DFT results

Task: estimate the MN15-L result for hexagonal LiAgC2 (P-6m2, hexagonal) (+3% (0001) biaxial strain, out-of-plane dimension fixed).
Answer: electron effective mass 0.37 m_e

Task: estimate the WC result for tetragonal SrCuSeF (P4/nmm, tetragonal).
Answer: electron effective mass 0.22 m_e

Q: What does r2SCAN+D3(BJ) give for monoclinic C2H5O3Re (P21/c, monoclinic) (under 4.5 GPa)?
A: The electron effective mass is 2.84 m_e.

Q: What does WC give for monoclinic KTlO (C2/m, monoclinic)?
A: The electron effective mass is 0.38 m_e.